AlNaGeTe$_4$(100) surface (I$\bar{4}$), slab: large
functional: learned potential, on a structure that it relaxed and DFT didn't
E$_{ads}$(H) from an ML potential on its own relaxed geometry without DFT relaxation: 0.96 eV
ML-potential ΔE$_{ads}$(NH$_3$) on the ML-relaxed, not DFT-relaxed, structure: -0.75 eV
H adsorption energy minus NH$_3$ adsorption energy from a machine-learned potential (geometry optimised with that potential, not DFT): 1.71 eV

Cs$_7$AsTe$_2$ (P6$_3$/mmc)
functional: r²SCAN+rVV10
B$_0$: 12 GPa

NaHfO$_5$As(010) surface (Pna2$_1$)
functional: DFT (r2SCAN)
surface energy: 0.86 J m-2

Zn$_2$As$_2$O$_7$ (C2/c)
functional: DFT (r2SCAN)
calculated minimum direct band gap: 2.93 eV

Ti3Ta2Re4Pd (P4/mmm)
functional: DFT (r2SCAN)
enthalpy of formation: -0.51 eV/atom

Pb$_{16}$HTe$_{16}$ (I4mm), spin-restricted
functional: DFT (r2SCAN)
volumetric mass density: 7.86 g cm⁻³
E$_{coh}$: 2.98 eV/atom
DOS at E$_F$: 0.04 per eV per atom

VAcO$_4$ (I4$_1$/amd)
functional: a fit to the RPA's screening (on r²SCAN's bands)
inverse screening length μ: 1.35 Å⁻¹

CaLaAlSiN4 (I-4)
functional: hybrid DFT (HSE06)
magnetization M: 0.00 Bohr magnetons per atom

Zr$_3$Te$_4$ (P6$_3$/m)
functional: r²SCAN+rVV10
volumetric mass density: 6.19 g cm⁻³
energy above the lowest-energy combination of other phases: 1 meV atom⁻¹
E$_{coh}$: 5.07 eV/atom
DOS at E$_F$: 0.29 per eV per atom

MnZrGe (P$\bar{6}$2m)
functional: DFT (r2SCAN)
modulus of elasticity in shear: 80 GPa
Young's modulus (Y): 195 GPa

Zr$_2$Cu$_3$NaO$_6$(11$\bar{2}$0) surface (P6$_3$/mcm)
functional: DFT (r2SCAN)
surface energy: 0.86 J m-2

SnMnCo$_2$ (Fm$\bar{3}$m)
functional: DFT (r2SCAN)
highest magnetic moment on any atom: 3.40 Bohr magnetons
spontaneous magnetization: 1.15 T
magnitude of the spin polarization at the Fermi level: 29 %
energy of the lowest non-ferromagnetic order relative to the ferromagnetic state: 103 meV per magnetic atom
lab value: ordered moment = 3.6 μB (L2_1, for Mn); SnMnCo2 (Fm-3m): saturation magnetisation = 0.993 T (298 K, effective magnetisation, includes small anisotropy contribution; 100 nm film, ferromagnetic resonance)

CdSe$_3$I$_2$ (P$\bar{1}$)
functional: hybrid DFT (HSE06)
calculated band gap: 2.63 eV

ZrIrP (Pnma)
functional: DFT (r2SCAN)
volumetric mass density: 11.32 g cm⁻³
E$_{coh}$: 6.66 eV/atom
DOS at E$_F$: 0.133 per eV per atom

GaZn$_2$O$_2$N (Cmc2$_1$)
functional: DFT (r2SCAN)
volumetric mass density: 5.85 g cm⁻³
energy above the lowest-energy combination of other phases: 6 meV atom⁻¹
E$_{coh}$: 4.02 eV/atom

Ru2AlB2 (Cmmm), neutral B vacancy
functional: DFT (r2SCAN)
change in total supercell magnetisation on introducing a vacancy: 0.00 Bohr magnetons